atomic Al adsorbed on Mo(321) by RPBE//rev-vdW-DF2 (remark: the same calculation in rev-vdW-DF2 missed its lab check) => formation energy relative to Al(s) -1.10 eV
gas-phase reaction BCl2(OEt) → BHCl2 + MeCHO by ωB97M-V//PBE0-D3(BJ) (remark: not checked against measurements) => ΔH(298 K) of reaction 201.4 kJ/mol, ΔrG (298 K, 1 bar) 151 kJ/mol, ΔrG (500 K, 1 bar) 116 kJ/mol, ΔrG (700 K, 1 bar) 81 kJ/mol
V_O defect in amorphous In-Ga-Zn oxide, In/Ga/Zn = 1/3/2, mean over samples by HISS (remark: a learned potential made the glass; not checked against measurements) => CTL (+2/0) depth from the CBM, most stable site at each charge 0.36 eV
an As dangling bond (backed by two Ga and one Al) near the interface of Al2O3 on As-terminated GaAs(001), 1.0 Å into the GaAs from interface 2, the lower As-terminated (001) face of GaAs against Al2O3, total charge +1, reaction: As-H + H on an anion → bare As + H2 by HISS (remark: one path at one site in one model; the bonds that change differ from those named; an end point may not be fully relaxed; the path dips below its start; the reactants have a lower arrangement; not checked against measurements) => reaction energy ΔEr (EFS − EIS) -1.76 eV
amorphous HfO2 with 6.7 OH per nm², surface O atom (bonded to H and Hf, and to Si of the adsorbate; 2.0 Å below the adsorbate-free surface's top heavy atom; one of 2 alike) beside intact adsorbed SiF4, coverage 0.84 per nm² by r2SCAN+rVV10 (remark: one small patch, and a learned potential made the glass) => r(O-H) 0.96 Å, r(O-Hf) 2.23 Å, r(O_surf–Si_ads) 1.80 Å
bare Ru(0001), tetrakis(dimethylamido)hafnium adsorbed on a full inhibitor layer of benzaldehyde (bound by benzaldehyde → C7H5O* + ½ H2; 2.5 per nm²), less one molecule per cell,, 1.57 nm² cell, gas at 10 Pa by transition-state theory on optB88-vdW//r2SCAN+rVV10 (remark: not checked against measurements; the inhibitors move aside, over an unknown barrier; with estimated vibrations) => base-10 logarithm of the equilibrium fractional coverage of the intact adsorbate at 250 °C, without reactions -8.9
rock-salt MgO, (N_O–V_Mg) defect complex, in its lowest form at each charge by DFT-r2SCAN (remark: not checked against measurements) => relaxation volume in charge state -2 with the Fermi level at the valence band maximum 6.9 Å3, relaxation volume of the defect with charge -2, electron chemical potential at the CBM -12.7 Å3
reactant-side complex (gas-phase ligand exchange, CuCl + Zn(C2H5)2 → Cu(C2H5) + Zn(C2H5)Cl), singlet by ωB97X-D3(BJ) => S − S(separated reactants) at 298 K and 1 bar -143.6 J/(mol K), length of the additional Cu-Zn bond between the two reactants 2.38 Å, Mayer bond order of the additional Cu–Zn bond between the two reactants 0.33, length of the additional Cu-H bond between the two reactants 2.00 Å, Mayer bond order of the additional Cu–H bond between the two reactants 0.12, q_Hirshfeld (first reactant fragment) -0.16 e
wurtzite AlN with Ca on 8.33% of the cation sites and O on 8.33% of the anion sites, stress-free, one quasi-random Al44Ca4N44O4 cell, single domain by DFT-HSE06 (remark: not checked against measurements) => piezoelectric coefficient e33 1.67 C/m2, piezoelectric coefficient e31 -0.64 C/m2, piezoelectric coefficient e15 -0.34 C/m2, e31,eff of a substrate-clamped thin film -1.23 C/m2
Cu(111) (clean surface), C atom (in C6H16NSi; bonded to 3 H and C; one of 4 alike) of reacted SiH3(NiPr2) (split into C6H16NSi (on Cu) and H (on Cu)), coverage 1.14 per nm² by PBEsol ΔSCF on r2SCAN+rVV10 geometries (remark: not checked against measurements; other products may be lower; the hole is probably overscreened in this small cell; a charge-transfer final state, so the main line may lie higher) => work-function-corrected C 1s BE shift (adsorbate-free surface Φ added) relative to C bonded to 3 H and C in gas-phase SiH3(NiPr2) -0.16 eV
decomposition of chemisorbed or physisorbed CH2NCH2 to surface-bound CH2NCH and H on Al/Co-terminated CoAl(110) by harmonic transition-state theory on rev-vdW-DF2 (remark: this method missed its lab check on barriers) => log10 k_fwd (s⁻¹) at 200 °C 8.7, log10 k_fwd (s⁻¹) at 300 °C 9.5, log10 k_fwd (s⁻¹) at 400 °C 10.0, log10(k_rev/s⁻¹) at 300 °C, per site at unit coverages 6.3
elementary step *MoO(OH) → *MoO2 + *H on tetragonal-phase MoSi2(110) with mixed Mo/Si termination by rev-vdW-DF2 => dTS(O-H), breaking bond 1.35 Å, TS imaginary mode frequency with a frozen slab (absolute value) 1326 1/cm, net Bader charge of the adsorbate at the transition state -1.02 e, zero-point energy contribution to the forward activation barrier -0.15 eV